DFT results

CuAuSn8 intermetallic [C222] was studied in PET-OMat-S (machine-learned potential), where its softest optical mode frequency at q = 0 (negative if unstable) equals 35.68 1/cm.
AgInOS [R3m] was studied in MACE-MPA-0 (machine-learned potential), where its softest optical mode frequency at q = 0 (negative if unstable) equals 46.56 1/cm.
alpha-LiGaO2 [R-3m] (-1% uniaxial strain along [0001]) was studied in PBEsol, where its softest optical mode frequency at q = 0 (negative if unstable) equals 223.8 1/cm.
Within LDA, IrMnS4 [P21/c] is found to have a softest optical mode frequency at q = 0 (negative if unstable) of 150.1 1/cm.
Within PET-OMat-S (machine-learned potential), Cs2MoNaF6 (cesium molybdenum sodium fluoride) [Fm-3m] (+2.4% biaxial strain in the (111) plane) is found to have a softest optical mode frequency at q = 0 (negative if unstable) of 59.74 1/cm.
CdI2-type PtSe2 (+2% uniaxial strain along [0001], other dimensions held) was studied in PBE+D3(BJ), where its softest optical mode frequency at q = 0 (negative if unstable) equals 160.3 1/cm.
Within PBE, In2NP [P3m1] is found to have a softest optical mode frequency at q = 0 (negative if unstable) of 60.72 1/cm.
Within PBEsol, CdHgS2 (cadmium mercury sulfide) [P-4m2] (-2.25% biaxial strain in the (001) plane) is found to have a softest optical mode frequency at q = 0 (negative if unstable) of 29.32 1/cm.
Within CHGNet 0.3.0 (machine-learned potential), α-B [R-3m] (+1.5% uniaxial strain along [1-100], other dimensions held) is found to have a softest optical mode frequency at q = 0 (negative if unstable) of 231.4 1/cm.
Within PBEsol, SnSi2Ge3 [Imm2] (+2.4% biaxial strain in the (001) plane, other dimensions held) is found to have a softest optical mode frequency at q = 0 (negative if unstable) of 67.40 1/cm.
In experiments on unstrained PbSiO3 (alamosite, P2/c), the size of the birefringence is 0.021 (single crystal, at 589 nm). In experiments on unstrained PbSiO3 (monoclinic), the refractive index is 1.961 (at 589 nm, anisotropic crystal). PbSiO3 [Pm-3m] (+0.8% biaxial strain in the (111) plane) was studied in PBE, where its softest optical mode frequency at q = 0 (negative if unstable) equals 84.85 1/cm, its mean high-frequency relative permittivity equals 5.971, its direction-averaged n(0) equals 2.443 and its n_e − n_o equals 0.001.
Within PET-OMAD-S (machine-learned potential), CsCl-type CsBr [Pm-3m] (-1.2% biaxial strain in the (110) plane) is found to have a softest optical mode frequency at q = 0 (negative if unstable) of 65.77 1/cm.
Within PBEsol, Hf3TiO8 (hafnium titanium oxide) [P-43m] is found to have a softest optical mode frequency at q = 0 (negative if unstable) of 104.6 1/cm, a mean high-frequency relative permittivity of 5.540, a direction-averaged n(0) of 2.354 and a n_e − n_o of 0.000.
Sc2GaN3 (scandium gallium nitride) [I4/mmm] was studied in PBEsol, where its softest optical mode frequency at q = 0 (negative if unstable) equals 55.59 1/cm.
Within PET-OMat-S+D3(BJ) (machine-learned potential), Ga2AlBAs4 [Pm] is found to have a softest optical mode frequency at q = 0 (negative if unstable) of 47.81 1/cm.
Within MACE-MPA-0 (machine-learned potential), BaLi9Co2 intermetallic [P6/mmm] is found to have a softest optical mode frequency at q = 0 (negative if unstable) of 44.61 1/cm.
HgCd2Te3 (mercury cadmium telluride) [P3m1] was studied in PET-OMat-S (machine-learned potential), where its softest optical mode frequency at q = 0 (negative if unstable) equals 22.20 1/cm.
Within SevenNet-l3i5 (machine-learned potential), Cu3O2Se [P-6m2] is found to have a softest optical mode frequency at q = 0 (negative if unstable) of -76.23 1/cm.
Within PBEsol, ScInN2 (scandium indium nitride) [P4/mmm] (+3.6% uniaxial strain along [110], other dimensions held) is found to have a softest optical mode frequency at q = 0 (negative if unstable) of -37.76 1/cm.
Within PET-OMat-S (machine-learned potential), In2GaAsSb2 [Imm2] (+1.2% biaxial strain in the (010) plane) is found to have a softest optical mode frequency at q = 0 (negative if unstable) of 43.08 1/cm.
Al2SeS [P3m1] (+1.6% biaxial strain in the (0001) plane) was studied in PET-MAD-S 1.6+D3(BJ) (machine-learned potential), where its softest optical mode frequency at q = 0 (negative if unstable) equals 26.03 1/cm.
Within PET-OMat-S (machine-learned potential), PbZnSSe [P3m1] is found to have a softest optical mode frequency at q = 0 (negative if unstable) of 27.67 1/cm.
MgCdZn3S5 (magnesium cadmium zinc sulfide) [R3m] was studied in MACE-MPA-0+D3(BJ) (machine-learned potential), where its softest optical mode frequency at q = 0 (negative if unstable) equals 33.52 1/cm.
Ta2S5 (tantalum sulfide) [Cmmm] was studied in MACE-MPA-0 (machine-learned potential), where its softest optical mode frequency at q = 0 (negative if unstable) equals -116.6 1/cm.
A sheet of WSeTe (-1% biaxial strain in its plane) was studied in PBEsol, where its softest optical mode frequency at q = 0 (negative if unstable) equals 139.8 1/cm.
In3PAs2 [P3m1] (-2% uniaxial strain along [0001]) was studied in PET-OMat-S (machine-learned potential), where its softest optical mode frequency at q = 0 (negative if unstable) equals 37.82 1/cm.
LiZnP (lithium zinc phosphide) [F-43m] (+1% uniaxial strain along [001], other dimensions held) was studied in PBEsol, where its softest optical mode frequency at q = 0 (negative if unstable) equals 232.6 1/cm, its mean high-frequency relative permittivity equals 10.05 and its direction-averaged n(0) equals 3.170.
Within r2SCAN+rVV10, Sr2HfGeO6 [Fm-3m] is found to have a softest optical mode frequency at q = 0 (negative if unstable) of -81.66 1/cm.
Within PBEsol, BaHfS3 (barium hafnium sulfide) [I4/mcm] is found to have a softest optical mode frequency at q = 0 (negative if unstable) of 40.83 1/cm.
HgMgS2 (mercury magnesium sulfide) [P3m1] was studied in LDA, where its softest optical mode frequency at q = 0 (negative if unstable) equals 34.02 1/cm.
Within PET-OMat-S (machine-learned potential), SrWO2Se [P4/mmm] is found to have a softest optical mode frequency at q = 0 (negative if unstable) of -128.9 1/cm.
Within PBE, WZ InP (+3% uniaxial strain along [0001]) is found to have a softest optical mode frequency at q = 0 (negative if unstable) of 54.61 1/cm.